First-principles data

## unpassivated silicon (100) in the p(2×2) tilted-dimer structure, surface Si atom (bonded to 3 Si, and to C of the adsorbate; 0.4 Å below the adsorbate-free surface's top heavy atom) beside intact adsorbed Pt(MeCp)Me3, coverage 0.85 per nm²
HSE06 ΔSCF on r2SCAN+rVV10 geometries results
remark: its lab check passed, but had no case like this; partly dissociated, with a bond stretched by over 18%; at best metastable, as a reacted form is lower
Si 2p3/2 BE (vs. E_vac of the adsorbate-free surface, one-point calibration to experiment): 104.38 eV
Si 2p3/2 chemical shift referenced to the substrate's own Si 2p3/2 line: 0.09 eV

## α-cristobalite SiO2(101) with 4.9 Si-H per nm², surface Si atom (bonded to H and 3 O; 0.5 Å below the surface's top heavy atom; one of 4 alike)
PBEsol ΔSCF on r2SCAN+rVV10 geometries results
remark: its lab check passed, but had no case like this
Si 2p3/2 BE (vs. E_vac, one-point calibration to experiment): 107.81 eV
Si 2p3/2 chemical shift referenced to the substrate's own Si 2p3/2 line: -0.33 eV